{"compound": "transition-state structure for O diffusing into the Pt(111) slab", "system": "the most weakly bound atom of an adsorbed layer of 14.8 O atoms/nm² (7 per cell), with the others left on the surface, between its most stable site on the surface and that up to 2.15 Å deep", "method": "rev-vdW-DF2", "remark": "the saddle leads to a state with a displaced host atom", "O z-coordinate relative to the top atoms of the clean slab (positive towards vacuum) [angstrom]": 0.14, "distance between O and the closest Pt atom [angstrom]": 1.98, "distance d_O–O to the nearest neighbouring O of the overlayer [angstrom]": 2.45, "q_Bader(O) [e]": -0.74}
{"compound": "the transition state for diffusion of O into the Si-terminated C49-TiSi2(021) surface", "system": "axes a < c < b, the most weakly bound atom of an adsorbed layer of 9.8 O atoms/nm² (8 per cell), with the others left on the surface, between its most stable site up to 2.37 Å deep and that 2.37 to 4.73 Å deep", "method": "rev-vdW-DF2", "remark": "the real surface would probably be partly covered by its own adatoms; the layer reconstructs the surface, and other reconstructions may be lower; a whole plane shifted sideways, so it may depend on the slab's size", "O z-coordinate relative to the top atoms of the clean slab (positive towards vacuum) [angstrom]": -3.49, "distance between O and the closest Si atom [angstrom]": 1.73, "distance between O and the closest Ti atom [angstrom]": 2.01, "distance d_O–O to the nearest neighbouring O of the overlayer [angstrom]": 4.28, "q_Bader(O) [e]": -1.67}
{"compound": "interstitial O in the subsurface of Al/Co-terminated CoAl(110)", "system": "the most weakly bound atom of an adsorbed layer of 4.4 O atoms/nm² (3 per cell), with the others left on the surface, most stable site 2.15 to 4.3 Å deep", "method": "rev-vdW-DF2", "remark": "magnetic, but relaxed without spin", "O z-coordinate relative to the top atoms of the clean slab (positive towards vacuum) [angstrom]": -2.28, "distance between O and the closest Co atom [angstrom]": 1.87, "distance between O and the closest Al atom [angstrom]": 1.88, "distance d_O–O to the nearest neighbouring O of the overlayer [angstrom]": 3.87, "q_Bader(O) [e]": -1.58}
{"compound": "atomic oxygen on Rh(111)", "system": "the most weakly bound atom of an adsorbed layer of 14.2 O atoms/nm² (8 per cell), with the others left on the surface, most stable site", "method": "rev-vdW-DF2", "O z-coordinate relative to the top atoms of the clean slab (positive towards vacuum) [angstrom]": 1.30, "distance between O and the closest Rh atom [angstrom]": 1.96, "distance d_O–O to the nearest neighbouring O of the overlayer [angstrom]": 2.74, "q_Bader(O) [e]": -0.63}
{"compound": "TS for inward diffusion of O at Sc-terminated ScSi(010)", "system": "axes c < a < b, the most weakly bound atom of an adsorbed layer of 5.2 O atoms/nm² (3 per cell), with the others left on the surface, between its most stable site up to 2.15 Å deep and that 2.15 to 4.3 Å deep", "method": "rev-vdW-DF2", "remark": "the saddle leads to a state with a displaced host atom", "O z-coordinate relative to the top atoms of the clean slab (positive towards vacuum) [angstrom]": -3.88, "distance between O and the closest Sc atom [angstrom]": 2.09, "distance between O and the closest Si atom [angstrom]": 2.50, "distance d_O–O to the nearest neighbouring O of the overlayer [angstrom]": 5.55, "q_Bader(O) [e]": -1.35}
{"compound": "atomic O on the Mo/Si-terminated tetragonal MoSi2(110) surface", "system": "the most weakly bound atom of an adsorbed layer of 5.6 O atoms/nm² (3 per cell), with the others left on the surface, most stable site", "method": "rev-vdW-DF2", "O z-coordinate relative to the top atoms of the clean slab (positive towards vacuum) [angstrom]": 1.03, "distance between O and the closest Si atom [angstrom]": 1.74, "distance between O and the closest Mo atom [angstrom]": 2.12, "distance d_O–O to the nearest neighbouring O of the overlayer [angstrom]": 2.65, "q_Bader(O) [e]": -1.51}